DFT results

When Ti<sub>2</sub>NbN<sub>3</sub> [C2/m] (-1% biaxial strain in the (001) plane) is calculated with GGA-PBEsol, the maximum first-shell bond length around titanium is 2.128 Å and the perpendicular strain ε<sub>⊥</sub> along the (001) normal is 0.901 %. When Sr2ZnMoO6 [Fm-3m] (-2% uniaxial strain along [001]) is calculated with HSE03, the calculated lowest direct band-gap energy E<sub>dir</sub> is 3.449 eV. When ordered Zr<sub>0.5</sub>Hf<sub>0.25</sub>Ti<sub>0.25</sub>O<sub>2</sub> [Immm] (+1.6% biaxial strain in the (001) plane) is calculated with GGA-PBEsol, the maximum first-shell bond length around zirconium is 2.117 Å and the perpendicular strain ε<sub>⊥</sub> along the (001) normal is -0.564 %. We ran HSE on PbZnSSe [Pmm2] and found that its calculated bandgap energy is 1.0 eV.